Compound  Case  Functional  Remark  Energy change from the stoichiometric interface (relative to O2 at 0 K, uncorrected) [eV per O added]
a shorted capacitor of polar (Pca21) Hf0.5Zr0.5O2 (001) between Mo(110) electrodes  8 cation planes thick, ordered alloy, bcc Mo strained to fit the film, abrupt single-domain model, polarization counted from cubic fluorite, with 1/2 O added for each outermost cation at its top interface, polarized away from the top interface  r2SCAN+rVV10  not checked against measurements; includes any change in the interface's reconstruction  -4.28
ferroelectric Pca2_1 Hf0.5Zr0.5O2(001) film sandwiched between W(110) electrodes under short-circuit conditions  thickness 8 cation layers, ordered alloy, bcc-W strained to the film's in-plane lattice, single domain, abrupt interfaces, cubic fluorite as the polarization reference, top interface enriched by 1/2 O per outermost cation, polarization pointing up  PBEsol with a finer k-mesh on r2SCAN+rVV10 geometries  not checked against measurements; includes any change in the interface's reconstruction  -4.01